Simulation summary

gas-phase dissociation of the loosely bound CHF₂CH₂⁻ complex into CHF₂⁻ and CH₂, parent molecule: 2,2-difluoroethyl radical | ωB97M-V//ωB97X-D3(BJ) (remark: not checked against measurements) | dissociation energy at 0 K 5.55 eV
the gas-phase dissociation ReO3(OMe)⁺ → ReO2(OMe)⁺ + O | ωB97M-V//ωB97X-D3(BJ) (remark: not checked against measurements) | dissociation energy at 0 K 3.58 eV
the gas-phase dissociation InF(NH2)2⁻ → In(NH2)2 + F⁻ | ωB97M-V//ωB97X-D3(BJ) (remark: not checked against measurements) | dissociation energy at 0 K 2.55 eV
dissociation of gaseous SiFCl₂⁺ into SiCl₂ and F⁺ | ωB97M-V//ωB97X-D3(BJ) (remark: not checked against measurements) | dissociation energy at 0 K 13.85 eV
gas-phase dissociation InCl2(NEtMe)⁻ → InCl2 + NEtMe⁻ | ωB97M-V//ωB97X-D3(BJ) (remark: not checked against measurements) | dissociation energy at 0 K 3.59 eV
gas-phase dissociation Zn(NEtMe)⁺ → Zn + NEtMe⁺ (rearranged) | ωB97M-V//ωB97X-D3(BJ) (remark: not checked against measurements; the ion is at best metastable) | dissociation energy at 0 K -1.65 eV
gas-phase dissociation ScCl2(OiPr)⁻ → ScCl2 + OiPr⁻ | ωB97M-V//ωB97X-D3(BJ) (remark: not checked against measurements) | dissociation energy at 0 K 4.59 eV
gas-phase dissociation B(OEt)⁺ → B⁺ + OEt | ωB97M-V//ωB97X-D3(BJ) (remark: not checked against measurements; a structure keeps a stray imaginary mode) | dissociation energy at 0 K 5.70 eV
gas-phase dissociation NbO(OMe)2⁺ → NbO(OMe) + OCH3⁺ (rearranged) | ωB97M-V//ωB97X-D3(BJ) (remark: not checked against measurements) | dissociation energy at 0 K 4.86 eV
gas-phase dissociation RuMeF⁻ → RuF + CH3⁻ | ωB97M-V//ωB97X-D3(BJ) (remark: not checked against measurements; a structure keeps a stray imaginary mode) | dissociation energy at 0 K 4.14 eV
dissociation of gaseous GaHCl₂⁺ into GaCl₂ and H⁺ | ωB97M-V//ωB97X-D3(BJ) (remark: not checked against measurements) | dissociation energy at 0 K 5.81 eV
the gas-phase dissociation TeMe(SH)⁺ → Te(SH)⁺ + CH3 | ωB97M-V//ωB97X-D3(BJ) (remark: not checked against measurements; a ground state's spin is unsure) | dissociation energy at 0 K 2.76 eV